With r²SCAN, we obtain for an O atom (neighbours Ga at 1.82 Å (which has 3 O), Ga at 1.96 Å (5 O), In at 2.14 Å (6 O); 3.2 Å from the defect) at an O vacancy (charge +1; the missing O was bonded to 2 In and 1 Ga; nearest metals Ga at 1.9 Å, In at 2.1 Å, In at 3.0 Å, Ga at 3.7 Å and Ga at 3.7 Å) in am-InGaZnO4 (remark: a learned potential made the glass; it may ionize in a larger cell; this form is never the stable one in HSE06) a s-like net spin within the atom's PAW radius of 0.004 electrons and a p spin population ρp inside the atom's PAW sphere of 0.034 electrons.